Computed values

Zn₂TiSb in I-4m2, constrained to the ZrZn₂Sb lattice by OFR2 -> electronic density of states near the Fermi level (within about 0.2 eV) 0.528 states/eV per atom, Fermi-surface average of vF 3.745 10⁵ m/s
ordered In₂.₅Ga₀.₅S₄ in I-4, under an applied pressure of 4 GPa by DFT-HSE06 -> electronic density of states near the Fermi level (within about 0.4 eV) 0.190 states/eV per atom